DFT results

At the r2SCAN + spin-orbit coupling level, holes in tetragonal CuNa5O2S [P4/mmm] (remark: The holes are so heavy that they may hop rather than move in bands, which the calculation assumes) shows a thermopower S with 1e+18 carriers/cm³ at 300 K of 724 μV K⁻¹, a thermopower S with 1e+19 carriers/cm³ at 300 K of 526 μV K⁻¹, a thermopower S with 1e+20 carriers/cm³ at 300 K of 332 μV K⁻¹ and a thermopower S with 1e+21 carriers/cm³ at 300 K of 165 μV K⁻¹.
At the HSE06 + spin-orbit coupling level, holes in InSb2S4Cl [C2/m] shows a thermopower S with 1e+18 carriers/cm³ at 300 K of 570 μV K⁻¹, a thermopower S with 1e+19 carriers/cm³ at 300 K of 374 μV K⁻¹, a thermopower S with 1e+20 carriers/cm³ at 300 K of 190 μV K⁻¹ and a thermopower S with 1e+21 carriers/cm³ at 300 K of 69 μV K⁻¹.